Within DFT-r2SCAN, ordered CuGa$_{0.5}$Al$_{0.5}$ in Pmmn is found to have a D(E$_{F}$) of 0.16 per eV per atom.

Within DFT-r2SCAN, Sc$_{6}$BiSb$_{3}$As$_{2}$ in C2/m is found to have a D(E$_{F}$) of 0.16 per eV per atom.

Within DFT-r2SCAN, CaPtAg in Cmcm is found to have a D(E$_{F}$) of 0.30 per eV per atom.

TiTa$_{5}$C$_{6}$ in C2/m was studied in DFT-r2SCAN, where its D(E$_{F}$) equals 0.31 per eV per atom.

TiGa3 in Pm-3m was studied in DFT-r2SCAN, where its D(E$_{F}$) equals 0.56 per eV per atom.

Co2Ir in C2/m was studied in DFT-r2SCAN, where its D(E$_{F}$) equals 0.83 per eV per atom.

Within DFT-r2SCAN, TaNb4Mo5 in P4/mmm is found to have a D(E$_{F}$) of 0.58 per eV per atom.

RbNa6Hg4 in P-6m2 was studied in DFT-r2SCAN, where its D(E$_{F}$) equals 0.44 per eV per atom.

SrCe$_{3}$S$_{6}$ in P2$_{1}$/m was studied in r2SCAN+rVV10, where its D(E$_{F}$) equals 1.07 per eV per atom.

Cr3NiP2 in Pmc21 was studied in DFT-r2SCAN, where its D(E$_{F}$) equals 0.49 per eV per atom.

Within DFT-r2SCAN, Ca$_{4}$Pd$_{2}$PtAg in R-3m is found to have a D(E$_{F}$) of 0.23 per eV per atom.

Rh$_{5}$Sn in Cmmm was studied in DFT-r2SCAN, where its D(E$_{F}$) equals 1.13 per eV per atom.

Within DFT-r2SCAN, NbV6Mo2 in C2/m is found to have a D(E$_{F}$) of 1.20 per eV per atom.

Ta3Fe in Pm-3n was studied in DFT-r2SCAN, where its D(E$_{F}$) equals 0.67 per eV per atom.

Within DFT-r2SCAN, ScNi$_{5}$Al$_{4}$ in P4/mmm is found to have a D(E$_{F}$) of 0.53 per eV per atom.

CaNiGe$_{2}$ in Cmcm was studied in DFT-r2SCAN, where its D(E$_{F}$) equals 0.42 per eV per atom.

Within DFT-r2SCAN, MgZrTi in P4/nmm is found to have a D(E$_{F}$) of 0.98 per eV per atom.

CoMn$_{5}$Se$_{12}$ in C2/m was studied in r2SCAN+rVV10, where its D(E$_{F}$) equals 0.28 per eV per atom.

FeCo$_{2}$ in Cmmm was studied in DFT-r2SCAN, where its D(E$_{F}$) equals 0.68 per eV per atom.

Y$_{3}$Mg$_{2}$Rh$_{3}$Zn in Amm2 was studied in DFT-r2SCAN, where its D(E$_{F}$) equals 0.49 per eV per atom.

Within DFT-r2SCAN, Ti$_{5}$Ru$_{6}$Zn in Immm is found to have a D(E$_{F}$) of 0.49 per eV per atom.

Within DFT-r2SCAN, Ti$_{2}$Ni$_{2}$Rh$_{2}$GaAl in P-4m2 is found to have a D(E$_{F}$) of 0.28 per eV per atom.

Zr$_{6}$RhN in P-1 was studied in DFT-r2SCAN, where its D(E$_{F}$) equals 0.68 per eV per atom.

TlCe$_{2}$Se$_{6}$ in Immm was studied in r2SCAN+rVV10, where its D(E$_{F}$) equals 0.57 per eV per atom.